First-principles data

B2 ScRu (Pm-3m), -1.5% biaxial strain in the (001) plane by DFT (PBE) (remark: without LO-TO splitting) -> ω_max(Γ) 219 cm^-1
SnGe2N4 (P21/m), -1.5% biaxial strain in the (100) plane by r2SCAN meta-GGA -> strain energy 5.687 meV atom⁻¹, avg. in-plane stress (+ = tension) -4.197 GPa
ScLuO3 (R-3c) by MACE-MPA-0 (machine-learned potential) -> incompressibility 136 GPa
AuAg2Bi2 (Cmce), +2.4% biaxial strain parallel to (100), zero out-of-plane strain by r2SCAN meta-GGA -> mean nearest-neighbor separation 2.974 angstrom, shortest bond length from Ag to its first coordination sphere 2.916 angstrom, longest center-to-vertex distance in the Ag coordination polyhedron 3.057 angstrom
TaReS2Se2 (P-6m2) by PBE+D3(BJ) -> average volume per atom 19.3 Å³/atom
AsF5 (I4/m), ε_biax = +0.8% in the (001) plane by PBE0@PBE -> computed smallest direct gap 6.960 eV
GeSSe, 2D slab, using the SnSSe cell parameters by r2SCAN meta-GGA (remark: doubtful) -> IP 6.98 eV
KLaFeBiO6 (F-43m) by PW91 -> magnetization M 0.29 μB/atom
LaHg2 (P6/mmm), -3% biaxial strain parallel to (0001), zero out-of-plane strain by DFT (PBE) -> density of states within about 0.2 eV of the Fermi energy 0.776 states/eV per atom, average Fermi velocity 4.861 10⁵ m/s, strain energy 26.03 meV atom⁻¹, avg. in-plane stress (+ = tension) -5.668 GPa
MgZn4O5 (R3m) by r2SCAN meta-GGA -> hole eff. mass (directional harmonic avg.) 0.715 m_e
wurtzite GaP (P63mc), +1% uniaxial strain along [1-100] by DFT (PBEsol) -> hole eff. mass (directional harmonic avg.) 0.262 m_e, strain energy 0.790 meV atom⁻¹, uniaxial stress (+ tensile, − compressive) 1.396 GPa [observed: unstrained GaP (F-43m): hole mass = 0.5 m_e (mean value)]
CuTa3O8 (Pmmn), using the NaTa3O8 cell parameters by HSEsol -> computed smallest direct gap 1.974 eV
MgI2, 2D slab by r2SCAN meta-GGA -> computed E_gap 4.27 eV
Mn2Fe2Ni (Fmm2) by DFT (PBE) -> formation energy from the elements 0.07 eV per atom
FeCoNi2 (Pmmm), ε_biax = -1% in the (001) plane by SevenNet-l3i5 (machine-learned potential) -> average volume per atom 10.9 Å³/atom
VFeB8 (P2/m) by MACE-MPA-0 (machine-learned potential) -> incompressibility 286 GPa